- GaAl₂Sb₃ [Cc, monoclinic], Sm_Ga center: r2SCAN+rVV10 with HSE06 band edges non-4f unpaired-electron count for net charge 0 0.00, non-4f unpaired-electron count for net charge -1 1
- SrCa₃Te₄ [Cmmm, orthorhombic], Nd_Ca center, site 2b at 0.5 0 0: r2SCAN+rVV10 with HSE06 band edges non-4f unpaired-electron count for net charge +1 0.00, non-4f unpaired-electron count for net charge 0 1